DFT results

1. the transition state of the gas-phase oxidative addition Ir(MeCp) + H2S → IrH(MeCp)(SH), triplet path: ωB97X-D3(BJ) magnitude of the imaginary wavenumber 728 cm-1, Hirshfeld group charge Q of the atoms originating from the first reactant -0.16 e, integrated spin density on the atoms of reactant 1 1.84
2. activated complex in the gas-phase protolytic reaction between GeH2(OCH3)2 and CH3OH that yields GeH(OCH3)3 and H2, singlet pathway: ωB97X-D3(BJ) magnitude of the imaginary wavenumber 1241 cm-1, Ge–H distance for the extra bond between the two reactants 2.01 angstrom, Mayer bond order for the additional inter-reactant Ge-H bond 0.14, Hirshfeld group charge Q of the atoms originating from the first reactant -0.06 e
3. activated complex in the gas-phase protolytic reaction between BCl(NH2)2 and NH3 that yields B(NH2)3 and HCl, singlet pathway: ωB97X-D3(BJ) magnitude of the imaginary wavenumber 235 cm-1, Hirshfeld group charge Q of the atoms originating from the first reactant -0.38 e
4. TS of the silylation InCl3(g) + Si2Cl6(g) → In(SiCl3)Cl2(g) + SiCl4(g), singlet pathway: ωB97X-D3(BJ) magnitude of the imaginary wavenumber 135 cm-1, In–Cl distance for the extra bond between the two reactants 2.54 angstrom, Mayer bond order for the additional inter-reactant In-Cl bond 0.42, Hirshfeld group charge Q of the atoms originating from the first reactant 0.04 e
5. transition state of the gas-phase oxidative addition NbCp(CO)3 + SiH2Cl2 → Nb(SiH2Cl)CpCl(CO)3, singlet pathway: ωB97X-D3(BJ) magnitude of the imaginary wavenumber 105 cm-1, C–Si distance for the extra bond between the two reactants 2.67 angstrom, Mayer bond order for the additional inter-reactant C-Si bond 0.14, Hirshfeld group charge Q of the atoms originating from the first reactant 0.08 e
6. transition state of the gas-phase abstraction Al(N(CH3)2)3 + O → Al(CH3NCH2)(N(CH3)2)2 + OH, S = 1 pathway: ωB97X-D3(BJ) magnitude of the imaginary wavenumber 1470 cm-1, Al–O distance for the extra bond between the two reactants 1.75 angstrom, Mayer bond order for the additional inter-reactant Al-O bond 1.13, Hirshfeld group charge Q of the atoms originating from the first reactant 0.39 e, integrated spin density on the atoms of reactant 1 1.44
7. activated complex through which CH3OH oxidatively adds to MoBr4 in the gas phase to yield MoH(CH3O)Br4, singlet pathway: ωB97X-D3(BJ) (remark: spin-contaminated) magnitude of the imaginary wavenumber 952 cm-1, Hirshfeld group charge Q of the atoms originating from the first reactant 0.06 e, magnitude of the net spin population on the first reactant's atoms 0.30
8. the transition state of the gas-phase protolysis Ir(CH3O)F5 + CH3OH → Ir(CH3O)2F4 + HF, quartet path, step 2 of 2: ωB97X-D3(BJ) magnitude of the imaginary wavenumber 134 cm-1, Hirshfeld group charge Q of the atoms originating from the first reactant -0.33 e, integrated spin density on the atoms of reactant 1 1.99
9. transition state of the gas-phase ligand exchange Pt(CH3)2(cod) + SiCl4 → Pt(CH3)(cod)Cl + SiCl3CH3, singlet path; cod: 1,5-cyclooctadiene: ωB97X-D3(BJ) magnitude of the imaginary wavenumber 85 cm-1, Hirshfeld group charge Q of the atoms originating from the first reactant 0.58 e
10. saddle point on the gas-phase silylation path Hf(N(CH3)2)4 + SiHCl3 → Hf(N(CH3)2)3(SiCl3) + HN(CH3)2, singlet pathway: ωB97X-D3(BJ) magnitude of the imaginary wavenumber 1427 cm-1, Hirshfeld group charge Q of the atoms originating from the first reactant 0.33 e
11. the transition state of the gas-phase protolysis TiCl2F2 + HF → TiClF3 + HCl, singlet path: ωB97X-D3(BJ) magnitude of the imaginary wavenumber 547 cm-1, Hirshfeld group charge Q of the atoms originating from the first reactant 0.02 e